## (CH₃)₃CN/Mo(110)
optB88-vdW//rev-vdW-DF2 results
remark: the same calculation in rev-vdW-DF2 missed its lab check
E_f [CH₄(g)/NH₃(g)/H₂(g) reference]: 0.58 eV

## C(CHCH)CH(O)CHCHCHCH ring adsorbed on Ru(101̄1)
RPBE//rev-vdW-DF2 results
remark: the same calculation in rev-vdW-DF2 missed its lab check
E_f [CH₄(g)/H₂O(g)/H₂(g) reference]: 9.69 eV

## interstitial F in amorphous In-Zn oxide (In:Zn = 2:1), mean over sites, Fermi level at the conduction band minimum, against ½F2
r²SCAN results
remark: a learned potential made the glass; not checked against measurements
ΔE_f (charge -1): -2.90 eV

## self-trapped holes (a peroxide at charge +2) in amorphous InGaZnO4 of low density (5.53 g/cm³), on atoms within a few Å of an O site at the top of the valence band, originally bonded to Ga at 1.84 Å, Zn at 1.87 Å, Zn at 1.91 Å, Fermi level at the conduction band minimum, against the perfect film
r²SCAN results
remark: a learned potential made the glass; not checked against measurements, and a related check on crystals missed; one site in one model; the holes would rather be in the valence band
ΔE_f (charge +2): 3.03 eV

## CCHCHC(O)CHC adsorbed on Rh(111)
RPBE//rev-vdW-DF2 results
remark: the same calculation in rev-vdW-DF2 missed its lab check
E_f [CH₄(g)/H₂O(g)/H₂(g) reference]: 9.24 eV

## CH₃NCH/W(110)
RPBE//rev-vdW-DF2 results
remark: the same calculation in rev-vdW-DF2 missed its lab check
E_f [CH₄(g)/NH₃(g)/H₂(g) reference]: 1.49 eV

## oxygen interstitial (O_i) in a-In-Ga-Zn-O with In:Ga:Zn = 1:1:2, at a site where it rests at charge 0 as a peroxide ion, with O bonded to Ga at 1.90 Å, In at 2.47 Å, and O bonded to Ga at 1.89 Å, Zn at 2.03 Å, Fermi level at the conduction band minimum, against ½O2
DD-PBE0 results
remark: a learned potential made the glass; not checked against measurements, and a related check on crystals missed; a single hole may be bound too weakly; one site in one model; a lower form of another sort isn't counted
ΔE_f (charge -1): 0.67 eV

## amorphous indium gallium oxide (1:5 In:Ga) with one O replaced by F, site: O, original coordination: 3 Ga (1.84, 1.84, 1.92 Å), Fermi level: CBM, reference states: ½F₂ and ½O₂
HISS results
remark: a learned potential made the glass; not checked against measurements; one site in one model
ΔE_f (charge +1): 1.21 eV
ΔE_f (charge -1): 1.04 eV